| compound | case | method | remark | result |
|---|---|---|---|---|
| MgCp2 adsorbed on bare β-Ga2O3(010) | coverage 0.73 per nm², intact | RPBE-D3//r2SCAN+rVV10 | not checked against measurements; partly dissociated, with a bond stretched by over 18%; the surface is metastable, as it has a lower form; a bond of the surface opens | Ead (negative values indicate attraction to the surface) -4.06 eV |
| CH₃CH(CH₃)CH(CH₃)CH₃ adsorbed on the Al/Ru-terminated RuAl(110) surface | - | r2SCAN+rVV10//rev-vdW-DF2 | the same calculation in rev-vdW-DF2 missed its lab check; the slab's lower magnetic state isn't used | adsorption energy, with more negative values meaning stronger binding -0.89 eV; formation energy w.r.t. CH₄(g) + H₂(g) 2.70 eV |